DFT results

Al2O3-Sc2O3-TiO2-SiO2 glass (23.7 mol% Sc2O3, 15.8 mol% TiO2 and 8.8 mol% SiO2, balance Al2O3) by r²SCAN (remark: a learned potential made the glass) -> ΔE_f -3.265 eV atom⁻¹
Cu57Ta37Zr6 glass by r²SCAN (remark: a learned potential made the glass; the alloy has partly unmixed; this method failed its lab check) -> κ_total(600 K) 10.2 W m⁻¹ K⁻¹